First-principles data

r2SCAN+rVV10 predicts that HBr adsorbed on bare Cu(110) (coverage 0.93 per nm², reacted: split into Br (on Cu) and H (on Cu), 1 Br-H bond opened) has a shortest interfacial Br-Cu bond, adsorbate Br to substrate Cu of 2.37 angstrom and a shortest interfacial H-Cu bond, adsorbate H to substrate Cu of 1.69 angstrom.